Computed values

According to optPBE-vdW, Cd2OS [P3m1] (at 1.5 GPa) has a lowest zone-center optical phonon frequency (negative if imaginary) of 39.11 1/cm.
According to r2SCAN, NaAlAsH [P63mc, no. 186] (uniaxial strain ε = +1% along [11-20]) has a lowest zone-center optical phonon frequency (negative if imaginary) of 59.30 1/cm, a direction-averaged optical dielectric constant of 5.760 and a direction-averaged n(0) of 2.400.
According to SG4, Al3B3As4Sb2 [P3m1, no. 156] (biaxial ε_∥ = -1.5%, (0001) plane) has a lowest zone-center optical phonon frequency (negative if imaginary) of 32.08 1/cm.
According to HISS, ZrCoNiSi2 [I-4m2] has a lowest zone-center optical phonon frequency (negative if imaginary) of 177.5 1/cm.
At the LDA level, ordered InTeBr0.5I0.5 [Cm, no. 8] shows a lowest zone-center optical phonon frequency (negative if imaginary) of 19.82 1/cm.
At the PET-MAD-S 1.6+D3(BJ) (machine-learned potential) level, Cs2SrH4 [I4/mmm] shows a lowest zone-center optical phonon frequency (negative if imaginary) of 46.14 1/cm.
According to MACE-MPA-0 (machine-learned potential), ordered Al0.5Ga1.5NP [P3m1, no. 156] (in the AlGa3N2As2 lattice) has a lowest zone-center optical phonon frequency (negative if imaginary) of 66.36 1/cm.
According to r2SCAN, TiMo3Si2C6 [P3m1, no. 156] (uniaxial strain ε = -0.75% along [0001]) has a lowest zone-center optical phonon frequency (negative if imaginary) of 50.83 1/cm.
According to rVV10, O [P42/mnm, no. 136] (at a pressure of 1.5 GPa) (remark: doubtful: two programs disagree under rVV10) has a lowest zone-center optical phonon frequency (negative if imaginary) of -30.27 1/cm.
At the PBEsol level, Sr2Rh [Fm-3m, no. 225] shows a lowest zone-center optical phonon frequency (negative if imaginary) of 102.8 1/cm.
According to r2SCAN, Ca6ZrS8 [Fm-3m, no. 225] has a lowest zone-center optical phonon frequency (negative if imaginary) of 108.1 1/cm, an average κ_L at room temperature of 6.128 W/(m K) and an average lattice thermal conductivity of the isotopically pure crystal at room temperature of 6.249 W/(m K).
According to PBEsol, HgInPS [R3m] has a lowest zone-center optical phonon frequency (negative if imaginary) of 32.01 1/cm.
At the LDA level, CoTe [P63/mmc] shows a lowest zone-center optical phonon frequency (negative if imaginary) of 117.5 1/cm.
According to PBEsol, Y5Mg [P-6m2, no. 187] has a lowest zone-center optical phonon frequency (negative if imaginary) of 36.47 1/cm.
At the PET-OMAD-S (machine-learned potential) level, CaAgIn2 [R3m, no. 160] shows a lowest zone-center optical phonon frequency (negative if imaginary) of 65.63 1/cm.
According to PBEsol, ordered Cd0.5Hg0.25Mg0.25Se [Pmm2, no. 25] has a lowest zone-center optical phonon frequency (negative if imaginary) of 26.04 1/cm.